Simulation summary

Crystal	Symmetry	System	Theory	Remark	Result
Nb<sub>2</sub>C	P-3m1, #164	biaxial ε<sub>∥</sub> = -0.5%, (0001) plane	DFT (PBEsol)	-	electronic DOS in a window of about ±0.2 eV centered on the Fermi energy 0.465 states/eV per atom; E(ε) − E(0) 1.052 meV per atom; mean in-plane normal stress in the tension-positive convention -2.523 GPa
Ru<sub>3</sub>Pt	P-6m2, #187	biaxial ε<sub>∥</sub> = -1.5%, (0001) plane	revPBE	-	electronic DOS in a window of about ±0.2 eV centered on the Fermi energy 1.032 states/eV per atom
Heusler MnRh2Ge	Fm-3m	-	RPBE	-	electronic DOS in a window of about ±0.2 eV centered on the Fermi energy 0.490 states/eV per atom; average v<sub>F</sub> 3.949 10⁵ m/s; near-E<sub>F</sub> spin polarization 13.05 %; largest local spin magnetic moment μ<sub>spin</sub> 3.678 Bohr magnetons
ZnGeSi2N4	No. 82	-	vdW-DF-cx	-	electronic DOS in a window of about ±0.2 eV centered on the Fermi energy 0.078 states/eV per atom
RuNi<sub>2</sub>Ge	Fm-3m, #225	-	PW91	-	electronic DOS in a window of about ±0.2 eV centered on the Fermi energy 1.223 states/eV per atom; average v<sub>F</sub> 1.753 10⁵ m/s
Fe<sub>2</sub>CoPd	P4/mmm, #123	+1.6% uniaxial strain parallel to [100]	DFT (PBE)	-	electronic DOS in a window of about ±0.2 eV centered on the Fermi energy 0.707 states/eV per atom; average v<sub>F</sub> 3.365 10⁵ m/s; near-E<sub>F</sub> spin polarization -60.01 %; largest local spin magnetic moment μ<sub>spin</sub> 2.884 Bohr magnetons; E(ε) − E(0) 1.579 meV per atom; uniaxial tensile stress (negative in compression) 2.685 GPa
Zr<sub>2</sub>Ni	I4/mcm, #140	-	DFT-LDA	-	electronic DOS in a window of about ±0.2 eV centered on the Fermi energy 0.971 states/eV per atom
Mn<sub>2</sub>Fe<sub>4</sub>HgGe	R-3m, #166	-	DFT-LDA	not the ground state	electronic DOS in a window of about ±0.2 eV centered on the Fermi energy 0.625 states/eV per atom; near-E<sub>F</sub> spin polarization 64.41 %; largest local spin magnetic moment μ<sub>spin</sub> 2.235 Bohr magnetons
HfNbCr2Mo4	P4/mmm	+2% uniaxial strain along [001], other dimensions held	r2SCAN meta-GGA	doubtful: the average over energy may be far from the value at the Fermi level itself, and can even change the other way	electronic DOS in a window of about ±0.2 eV centered on the Fermi energy 0.716 states/eV per atom
NbCrN2	Pmm2	-1.2% uniaxial strain along [001]	WC	-	electronic DOS in a window of about ±0.2 eV centered on the Fermi energy 0.448 states/eV per atom; average v<sub>F</sub> 2.776 10⁵ m/s; E(ε) − E(0) 2.419 meV per atom; uniaxial tensile stress (negative in compression) -6.977 GPa
VSe2	P-3m1	-	DFT-LDA	not the ground state	electronic DOS in a window of about ±0.2 eV centered on the Fermi energy 0.749 states/eV per atom; average v<sub>F</sub> 3.269 10⁵ m/s; largest local spin magnetic moment μ<sub>spin</sub> 0.000 Bohr magnetons
MoReS<sub>2</sub>Se<sub>2</sub>	P3m1, #156	-	DFT-LDA	-	electronic DOS in a window of about ±0.2 eV centered on the Fermi energy 0.447 states/eV per atom
HfSnSSe<sub>3</sub>	-	2D form, in the unit cell of HfTiSSe<sub>3</sub>	DFT-LDA	-	electronic DOS in a window of about ±0.2 eV centered on the Fermi energy 0.204 states/eV per atom
Sr<sub>2</sub>RuTiO<sub>6</sub>	P4/mmm, #123	biaxial ε<sub>∥</sub> = +1.6%, (001) plane	DFT (PBEsol)	-	electronic DOS in a window of about ±0.2 eV centered on the Fermi energy 0.391 states/eV per atom; near-E<sub>F</sub> spin polarization 17.22 %
GeOSe	P4/nmm	on the lattice of ZrOSe	DFT (PBEsol)	-	electronic DOS in a window of about ±0.2 eV centered on the Fermi energy 0.455 states/eV per atom; C<sub>11</sub> 72.04 GPa; C<sub>12</sub> 80.59 GPa; C<sub>13</sub> 120.0 GPa; C<sub>33</sub> 79.83 GPa; C<sub>44</sub> -53.84 GPa
ordered NbS<sub>0.5</sub>SeTe<sub>0.5</sub>	P3m1, #156	biaxial ε<sub>∥</sub> = +1%, (0001) plane	DFT-LDA	-	electronic DOS in a window of about ±0.2 eV centered on the Fermi energy 0.968 states/eV per atom
TiAl3	I4/mmm	on the lattice of ZrAl3	DFT-LDA	-	electronic DOS in a window of about ±0.2 eV centered on the Fermi energy 0.379 states/eV per atom
ordered Cu<sub>2</sub>P<sub>0.5</sub>As<sub>0.5</sub>	P4mm, #99	-	DFT-LDA	-	electronic DOS in a window of about ±0.2 eV centered on the Fermi energy 0.322 states/eV per atom
Ge<sub>2</sub>Ga<sub>2</sub>Te<sub>5</sub>	P-3m1, #164	-	DFT-LDA	-	electronic DOS in a window of about ±0.2 eV centered on the Fermi energy 0.377 states/eV per atom
TaPtS4	P2/m	at 3 GPa	PBE+D3(BJ)	-	electronic DOS in a window of about ±0.2 eV centered on the Fermi energy 0.574 states/eV per atom
CrFeCl<sub>4</sub>	Cm, #8	biaxial ε<sub>∥</sub> = +1.2%, (001) plane	rev-vdW-DF2	-	electronic DOS in a window of about ±0.2 eV centered on the Fermi energy 0.639 states/eV per atom; near-E<sub>F</sub> spin polarization -50.79 %; largest local spin magnetic moment μ<sub>spin</sub> 3.601 Bohr magnetons; E(ε) − E(0) 1.359 meV per atom; mean in-plane normal stress in the tension-positive convention 0.938 GPa
MoAg	Cmmm, #65	-	DFT-LDA	-	electronic DOS in a window of about ±0.2 eV centered on the Fermi energy 0.727 states/eV per atom
KNi<sub>2</sub>Se<sub>2</sub>	I4/mmm, #139	-	DFT (PBEsol)	-	electronic DOS in a window of about ±0.2 eV centered on the Fermi energy 1.085 states/eV per atom
BiRuO<sub>3</sub>	R3m, #160	-	DFT (PBE)	-	electronic DOS in a window of about ±0.2 eV centered on the Fermi energy 0.606 states/eV per atom